When Cu2BaS2 (α, Pnma) is measured, the band gap is 2.3 eV. DD-r²SCANH with spin-orbit coupling predicts that Cu2BaS2 (#164) has a calculated energy gap of 1.81 eV.
r²SCAN+rVV10 predicts that Sn2CdAs2 (#166) has a magnetic moment per atom of 0.00 μB/atom.
r²SCAN+U predicts that Li2VPO4F2 (#11) has a formation energy per atom of -2.79 eV per atom.
r2SCAN gives Ga20Sr7O34Cl6 (#148) a G of 45 GPa and a modulus of elasticity in tension of 115 GPa.
r2SCAN gives BaAuInO4 (C2/c) a volumetric mass density of 7.60 g/cm^3, an energy above the lowest-energy combination of other phases of 69 meV atom⁻¹ and a cohesive energy of the solid of 4.37 eV per atom.
r²SCAN+U predicts that V2O6As (#19) has a bulk modulus K of 125 GPa.
r2SCAN predicts that Au2Si3Bi (#1) has a V/N of 22.2 Å³/atom.
r²SCAN+rVV10 predicts that Ge3As6S (#12) has a V/N of 24.7 Å³/atom.
r2SCAN gives GaTi5BaN2 (#63) a V/N of 18.9 Å³/atom.
r2SCAN predicts that Ti2Cu3TlS5 (#63) has a magnetic moment per atom of 0.00 μB/atom.
HSE06 predicts that CoK3O2 (#62) has a calculated energy gap of 2.91 eV.
r2SCAN predicts that Ti3InN3 (#123) has a magnetic moment per atom of 0.00 μB/atom.